Q: What does r2SCAN give for hydrogen in an interstitial position in hexagonal germania (μ_tot(q = 0) = 1 μB, μ_tot(q = -1) = 0 μB) (remark: one charge is never the lowest (negative U); such energies were too low in their lab check)?
A: The E_abs for electron photoemission to the conduction band from q = -1 (vertical) is 3.10 eV and the vertical optical emission energy, defect to valence band, charge -1 before capture is 1.12 eV.

Q: What does r2SCAN give for carbon on the aluminum site in wurtzite aluminum nitride (total spin moment of 1 μB in the -2 charge state and 0 μB in the -3 charge state, with a metastable structure in the -3 charge state) (remark: it has rearranged away from the named sites; one charge is never the lowest (negative U); such energies were too low in their lab check)?
A: The E_abs for electron photoemission to the conduction band from q = -3 (vertical) is 1.49 eV and the vertical optical emission energy, defect to valence band, charge -3 before capture is 3.41 eV.

Task: estimate the HSE06 result for vanadium on the tin site in tetragonal rutile stannic oxide (μ_tot(q = 0) = 1 μB, μ_tot(q = -1) = 2 μB) (remark: such energies were too low in their lab check).
Answer: E_abs for electron photoemission to the conduction band from q = -1 (vertical) 0.98 eV and vertical optical emission energy, defect to valence band, charge -1 before capture 1.88 eV

Task: estimate the r2SCAN result for Ni on Y's site in cubic Y2O3 [Ia-3] (on the Y site with 6 O neighbours at a mean 2.28 Å, net spin 1 μB at charge -2 and 0 μB at charge -3, in a metastable form at charge -2) (remark: it has rearranged away from the named sites; such energies were too low in their lab check).
Answer: E_abs for electron photoemission to the conduction band from q = -3 (vertical) 1.72 eV

Task: estimate the HSE06 result for carbon on the oxygen site paired with an oxygen vacancy in β-gallium(III) oxide (on O bonded to 3 Ga at 1.91 Å on average and O bonded to 4 Ga at 2.01 Å on average, magnetization 1 μB per cell at charge -1 and 0 μB per cell at charge -2, not the lowest-energy form at charge -2) (remark: one charge is never the lowest (negative U); such energies were too low in their lab check).
Answer: E_abs for electron photoemission to the conduction band from q = -2 (vertical) 1.41 eV

Q: What does r2SCAN give for silicon on the hafnium site paired with silicon on the hafnium site in m-hafnia (total spin moment of 0 μB in the -2 charge state and 1 μB in the -3 charge state, with a metastable structure in the -2 charge state) (remark: a lower electronic state was found; one charge is never the lowest (negative U); the pair isn't bound at some charges; one charge would lose its carrier to a band; such energies were too low in their lab check)?
A: The E_abs for electron photoemission to the conduction band from q = -3 (vertical) is 1.78 eV.

Q: What does HSE06 give for tin on the indium site paired with an indium vacancy in bixbyite indium(III) oxide (In sites: CN = 6 to O, d_avg = 2.18 Å, and CN = 6 to O, d_avg = 2.19 Å, M = 2 μB (q = +2), 1 μB (q = +1)) (remark: the host also self-traps holes; such energies were too low in their lab check)?
A: The vertical optical ionization energy, hole to the valence band, initial charge state +2 is 1.68 eV.

Task: estimate the HSE06 result for a hafnium vacancy in HZO (HfZrO₄) [Pc, No. 7] (μ_tot(q = 0) = 0 μB, μ_tot(q = -1) = 1 μB) (remark: the same atoms are lower as another defect; a lower electronic state was found; the host also self-traps holes; such energies were too low in their lab check).
Answer: vertical optical ionization energy, hole to the valence band, initial charge state 0 5.57 eV

Task: estimate the HISS result for Al on Si's site next to C on Si's site in beta-Si3N4 [P63/m] (net spin 0 μB at charge -1 and 1 μB at charge -2) (remark: the pair isn't bound at some charges; such values missed their lab check).
Answer: E_abs for electron photoemission to the conduction band from q = -2 (vertical) 3.01 eV and vertical optical emission energy, defect to valence band, charge -2 before capture 3.61 eV

Q: What does DD-r2SCAN give for a germanium vacancy paired with lithium in an interstitial position in diamond-cubic germanium [Fd-3m, No. 227] (μ_tot(q = -2) = 1 μB, μ_tot(q = -3) = 0 μB) (remark: such values missed their lab check)?
A: The vertical optical ionization energy, hole to the valence band, initial charge state -2 is 0.69 eV.

Q: What does HISS give for a substitutional indium impurity paired with nickel in an interstitial position in silicon-I (total spin moment of 1 μB in the 0 charge state and 0 μB in the -1 charge state, with a metastable structure in the 0 charge state) (remark: such values missed their lab check)?
A: The E_abs for electron photoemission to the conduction band from q = -1 (vertical) is 1.01 eV, the vertical optical emission energy, defect to valence band, charge -1 before capture is 0.41 eV and the vertical optical ionization energy, hole to the valence band, initial charge state 0 is 1.37 eV.

Q: What does DD-r2SCAN give for nitrogen on the oxygen site paired with fluorine in an interstitial position in quartz (silicon dioxide) [P3₂21, No. 154] (μ_tot(q = 0) = 0 μB, μ_tot(q = -1) = 1 μB) (remark: a lower electronic state was found; such values missed their lab check)?
A: The E_abs for electron photoemission to the conduction band from q = -1 (vertical) is 8.64 eV and the vertical optical emission energy, defect to valence band, charge -1 before capture is 1.94 eV.